Simulation summary

DFT-LDA predicts that a 4-monolayer MoS2 film in the AbA/BcB/CaC/AbA configuration (site order bottom to top, uppercase = anion, symmetric double-gate doping, Tel = 300 K, fixed ions) (remark: not checked against measurements; rough if the carriers fill a light pocket) has a Fermi level relative to the valence band maximum at a hole density of 3×10¹³ cm⁻² of -96 meV, a Fermi level relative to the valence band maximum at a hole density of 1×10¹³ cm⁻² of -23 meV, a Fermi level relative to the valence band maximum at a hole density of 0.3×10¹³ cm⁻² of 21 meV, a Fermi level (CBM set to zero) when doped with 0.3×10¹³ electrons per square centimetre of -70 meV, a Fermi level (CBM set to zero) when doped with 1×10¹³ electrons per square centimetre of -37 meV and a Fermi level (CBM set to zero) when doped with 3×10¹³ electrons per square centimetre of -3 meV.

LAK + Boltzmann transport with a constant mean free path predicts that Ir2Al9 in P21/c (r2SCAN structure, axes a < b < c) (remark: not checked against measurements) has a transverse orbital magnetoresistance ratio averaged over three axes for field times mean free path of 100 T nm of 2.5 %, a transverse orbital magnetoresistance ratio averaged over three axes for field times mean free path of 1000 T nm of 56 %, an orbital magnetoresistance with field parallel to current (average of three axes, B times mean free path = 100 T nm) of 1.3 % and an orbital magnetoresistance with field parallel to current (average of three axes, B times mean free path = 1000 T nm) of 25 %.

RPBE predicts that Pd ad-cluster of 6 atoms on Co(0001) (lowest-energy 2D structure, lying flat) has a shortest Pd-Pd internuclear distance in the cluster of 2.80 Å, a nearest-neighbor distance to a surface Co atom of 2.51 Å, a total Bader charge of the cluster of -1.22 e, a net Hirshfeld spin moment of the cluster of 1.8 μB and an adhesion energy relative to the free cluster frozen in its supported geometry (positive = bound) of 11.73 eV.

HSE06 on r2SCAN geometries gives an O atom (bonded to 2 In and 1 Ga; 2.69 Å from the defect) at interstitial H (charge -1; as a hydroxyl; nearest metals Zn at 2.5 Å, Ga at 2.5 Å, In at 2.7 Å, Ga at 2.8 Å and Ga at 2.8 Å) in amorphous In-Ga-Zn oxide (In:Ga:Zn = 2:2:1) (remark: such values missed their lab check; a learned potential made the glass; metals trap two of the electrons, and in HSE06 such forms are almost never as stable as charge +1) a ¹⁷O quadrupole coupling constant (C_Q) of 5.93 MHz.

ωB97M-V//ωB97X-D3(BJ) gives the gas-phase release of a singly charged hydrogen cation from TeHBr⁺ to form TeBr (remark: not checked against measurements) an energy change on dissociation at 0 K of 7.22 eV.

HSE06 hybrid DFT predicts that a strontium dopant on an aluminum site (Sr_Al) in Al1 N1 (net charge -1 e) has a Sr self-force constant along the softest principal axis of 16.4 eV/Å², an intermediate principal on-site spring constant k_mid of strontium of 17.7 eV/Å² and an on-site IFC of Sr (stiffest axis) of 17.7 eV/Å².

r2SCAN+rVV10 gives the reaction Si-O + H2 → Si-H + H-O of one molecule with one Si-O bond in SiO2 with an amorphous structure (in the product state after cleavage of one typical Si–O bond (length 1.63 Å, Si–O–Si angle 128°, Si center bound to 4 O, departing O to 2 Si)) (remark: a learned potential made the glass) a Bader charge on the attacked Si atom of 3.12 e, a q_Bader(leaving O) of -1.47 e, a Bader charge on the attacking H atom of the molecule of -0.66 e and a net Bader charge on the transferring H of 0.65 e.

r2SCAN+rVV10 gives the reaction Mg-O + H2O → Mg-OH + H-O of one molecule with one Mg-O bond in MgSiO3 with an amorphous structure (site: one bond selected for low TS energy, length: 1.91 Å, attacked Mg neighbours: 5 O, leaving O neighbours: 1 Si + 2 Mg, angles to the bond at O: 88°, 170°) (remark: a learned potential made the glass; other bonds change too; the attacked bond doesn't fully break) a zero-point energy correction to the transition-state energy relative to the free gas and the empty glass of 0.08 eV and a ZPVE contribution to the reaction energy ΔEr (w.r.t. the gas-phase reactant and guest-free glass) of 0.09 eV.

PBE0-D3(BJ)//ωB97X-D3(BJ) predicts that the reaction HfO(OH)2(g) + e⁻ → HfO(OH)⁺(g) + OH⁻(g) + e⁻ (remark: not checked against measurements) has a thermochemical threshold Eth(0 K) of 10.70 eV.

transition-state theory on HSE06-D3(BJ)//r2SCAN+rVV10 predicts that MoCl5 adsorbed on a full inhibitor layer of trichloro(propyl)silane (bound by Si(nPr)Cl3 + H* → SiC3H7Cl2* + HCl; 2.6 per nm²) on NH2/NH-terminated amorphous Si3N4 (4.3 NH2/nm², 4.3 NH/nm²) (in-plane cell area 1.16 nm²) (remark: not checked against measurements; its electronic state is in doubt; one patch of a glass that a learned potential made; the slab has a lower form; with estimated vibrations) has an Arrhenius activation energy for molecular desorption (400 °C) of 0.56 eV, a log10 of the rate constant for non-dissociative desorption in s⁻¹ at 250 °C of 11.1, a log10 of the rate constant for non-dissociative desorption in s⁻¹ at 400 °C of 12.3 and a log10 of the rate constant for non-dissociative desorption in s⁻¹ at 550 °C of 13.1.

transition-state theory on r2SCAN+rVV10 predicts that the reaction SiMe3(NHSiMe3) → Si2C5H16N* + CH3* (SiMe3(NHSiMe3) = hexamethyldisilazane) on bare Ru(0001) surface (10 Pa gas pressure, 1.01 nm² cell) (remark: this method missed its lab check on sticking probabilities; with estimated vibrations) has a log10 of the net rate per site in s⁻¹ at 150 °C, for this reaction in the absence of competing ones of 3.8, a log10 of the net rate per site in s⁻¹ at 250 °C, for this reaction in the absence of competing ones of 2.6, a log10 of the net rate per site in s⁻¹ at 350 °C, for this reaction in the absence of competing ones of 1.7 and a log10 of the net rate per site in s⁻¹ at 450 °C, for this reaction in the absence of competing ones of 1.1.

r2SCAN+rVV10 predicts that Mo(CO)6(ads) on bare α-phase MoO3(010) (coverage 0.77 × 10¹⁴ cm⁻², molecular state) has a slab deformation energy of 0.04 eV, an E(adsorbate in adsorbed geometry) − E(relaxed free adsorbate) of 0.02 eV, an interaction energy of the deformed adsorbate and surface of -0.53 eV and a nonlocal dispersion contribution to the adsorption energy of -0.39 eV.

r2SCAN-D4//ωB97X-D3(BJ) gives I⁻ formation from gaseous TaI3 by electron-induced ion-pair dissociation, leaving TaI2⁺ (remark: not checked against measurements; a ground state's spin is unsure) a thermochemical threshold Eth(0 K) of 7.69 eV.

r2SCAN meta-GGA predicts that an O atom (of a hydroxyl; neighbours Zn at 2.03 Å (which has 4 O), In at 2.20 Å (6 O); H at 0.985 Å; 0.99 Å from the defect) at interstitial H (charge -1; as a hydroxyl; nearest metals Zn at 2.4 Å, In at 2.4 Å, In at 2.8 Å, Zn at 3.0 Å and In at 3.0 Å) in amorphous In-Zn oxide (In:Zn = 1:2) (remark: not checked against measurements; a learned potential made the glass; it may ionize in a larger cell; metals trap two of the electrons, and in HSE06 such forms are almost never as stable as charge +1; without the cell's charged background, about 0.2 eV higher per unit of positive charge; with the core hole its sign may differ) has an initial-state O 1s core-level binding energy shift relative to the O average in the defect-free film of -0.14 eV and an O 1s BE shift (initial state only, same atom, defective minus pristine) of -0.03 eV.

ωB97M-V//ωB97X-D3(BJ) predicts that the gas-phase dissociative ionization e⁻ + RhCl(NH2) → Rh(NH2) + Cl⁺ + 2 e⁻ (remark: not checked against measurements; a ground state's spin is unsure) has a thermochemical threshold Eth(0 K) of 16.35 eV.

HSE06 hybrid DFT gives niobium in an interstitial position (Nb_i) in Si (charge 0, spin 1/2, about C3v symmetry, nucleus: Si with 4 Si at 2.33 to 2.35 Å, 4.53 Å from the atom with the most spin, mean of 3 alike) (remark: sensitive to the k-mesh) a site spin magnetisation (Voronoi-cell integration) of 0.004 electrons, a spin-up minus spin-down s occupation in the atom's PAW sphere of 0.001 electrons and a p contribution to the site's PAW-sphere spin magnetisation of 0.001 electrons.